DFT results

crystal	space group	case	theory	result
Y₃SeI₂	R-3m	-	r²SCAN+rVV10	net magnetic moment μ 0.00 Bohr magnetons per atom
Ba₃PBr₃	Pm-3m	temperature: 300	PET-OMAD, anharmonic (SCPH) (on a structure that the potential relaxed and DFT didn't)	static ω_min in the supercell (SCPH, ML potential, T = 300 K) 19 cm⁻¹; lowest static phonon frequency among unit-cell-doubling modes at 300 K from SCPH using a machine-learning interatomic potential 19 cm⁻¹; static frequency of the lowest-lying zone-centre optic mode, provided it is polar, at 300 K by SCPH with a machine-learning interatomic potential 28 cm⁻¹; anharmonicity measure σ^A at 300 K (SCPH, MLIP) 0.31; vibrational free energy F_vib at T = 300 K (SCPH, ML potential) -75.3 meV atom⁻¹; minimum T with no imaginary phonon modes (SCPH + MLIP) 0.0 K
MoHfP	P-62m	-	r²SCAN, for the best-conducting or the mean polarisation	first plasmon energy E_p (best-conducting or mean polarisation) 21.85 eV
AlLiB₄	P6/mmm	-	r2SCAN	width of the spectral range with hyperbolic behavior 0.00 eV; CIELAB chroma 26; perceptual lightness L* 81; CIELAB red–green component 5; b* 26; lowest principal plasma energy 5.67 eV
Os₅Re₂C	P-6m2	-	r2SCAN	atomic volume 13.1 Å^3/atom
Sc₂Sr₃O₅I₂	Cmcm	-	r²SCAN+rVV10	formation energy from the elements -3.18 eV/atom
BiPdS	P213	-	r2SCAN	net magnetic moment μ 0.00 Bohr magnetons per atom
NbTi₂B₄Cl₂	P-3m1	-	r²SCAN+rVV10	solar-weighted absorptance of a planar surface 50 %; quasi-static Q_LSPR (−ε_1/ε_2) at 633 nm 0.00; reflectance at 633 nm 39 %; reflectance difference between polarizations at 633 nm 13 points
W₃NaO₉	Pmmm	-	r²SCAN+rVV10, from the Fermi surface	directionally averaged Drude plasma energy 3.05 eV
Pt₂TaLi	I4/mmm	-	r2SCAN	ρ_ph(300 K) along the best-conducting direction (r2SCAN) 14.90 uOhm cm; resistivity anisotropy ρ_max/ρ_min (r2SCAN) 1.46; electrical resistivity due to phonon scattering at 77 K, calculated with Ziman's formula and the r2SCAN functional 3.56 uOhm cm; phonon-limited (1/ρ)(dρ/dT) at T = 300 K from r2SCAN 0.36 % per K; electron mean free time in the Drude model at 300 K 34.9 fs; Drude plasma frequency calculated with r2SCAN 2.73 eV
CuRhH₂	R-3m	-	r2SCAN	D_calc 8.91 g/cm^3; energy relative to competing phases 46 meV atom⁻¹; atomization energy per atom 3.47 eV/atom; total density of states (TDOS) at E_F 0.28 per eV per atom
CuLa₂CsSe₄	Cmcm	element: Cu	a learned potential, harmonic, on a structure that the potential relaxed and DFT didn't	minimum optical mode frequency at Γ from a machine-learning force field (MLFF, imaginary modes negative) 32 cm⁻¹; ω_max(Γ) (MLIP, no LO-TO splitting) 211 cm⁻¹; lowest vibrational wavenumber among modes that double the unit cell (machine-learned force field, negative when imaginary) 20 cm⁻¹; MLIP minimum phonon frequency ω_min (negative if imaginary, otherwise 0) 0 cm⁻¹; highest phonon frequency from a machine-learned interatomic potential 226 cm⁻¹; MLIP-predicted mean phonon wavenumber 116 cm⁻¹